DFT results

Formula, Space group, Case, Functional, Theoretical smallest direct gap [eV]
ZnCd2S2Se(100) slab, "I-4m2, tetragonal", 4.1 Å film, LDA, 1.856